First-principles data

Compound & Symmetry & System & Functional & Remark & Result \\
\hline
Ni$_2$Si & Pnma, orthorhombic & randomly distributed O interstitials, c = 12.0/100 per lattice site & GGA-PBEsol & a cell changed shape, which a film might not allow; not fully relaxed & shortest distance from O to the nearest O 2.78 Å; shortest distance from O to the nearest Si 1.72 Å; shortest distance from O to the nearest Ni 1.93 Å; shortest distance from Si to the nearest Si 2.86 Å; shortest distance from Si to the nearest Ni 2.17 Å; shortest distance from Ni to the nearest Ni 2.36 Å \\
HCl attack on a GeF$_3$-OSiH$_3$ cluster representing oxidized SiGe with Ge–O bond rupture in aqueous medium & - & 1 M pre-complexed etchant, +3 explicit H2O, associative route & r2SCAN-D4/SMD//B3LYP-D4 & this method missed its lab check & Gibbs energy of the reactant complex relative to the separated reactants (25 °C) 33.3 kJ/mol; Gibbs energy of the first intermediate relative to the separated reactants (adduct, 25 °C) -29.2 kJ/mol; Gibbs energy of the second transition state relative to the separated reactants (Ge-O forms and H transfer, 25 °C) -18.5 kJ/mol; Gibbs energy of the second intermediate relative to the separated reactants (adduct, 25 °C) -37.4 kJ/mol; Gibbs energy of the third intermediate relative to the separated reactants (adduct, 25 °C) -42.7 kJ/mol; Gibbs energy of the fourth intermediate relative to the separated reactants (adduct, 25 °C) -21.1 kJ/mol \\
amorphous SiOCN network in which 11% of the atoms are hydrogen (simulation cell Si$_{40}$O$_{40}$N$_{18}$C$_{10}$H$_{14}$) & - & one HF molecule, lowest-energy site in one cell, centered 2.15 Å from the nearest atom of the pristine glass, shortest contact H–O 1.58 Å & PBE0-D3(BJ) on r2SCAN+rVV10 geometries & not checked against measurements; the glass is a bond-switching model; for the intact gas, which may also react with the glass & solution energy (from the free gas, negative if bound) -0.58 eV \\
gaseous IrMe(CO) & - & name: carbonyl(methyl)iridium & ωB97M-V//ωB97X-D3(BJ) & not checked against measurements & vertical ionization energy 7.89 eV; adiabatic ionization energy 7.79 eV; vertical electron affinity 0.75 eV; anion vertical detachment energy 2.60 eV \\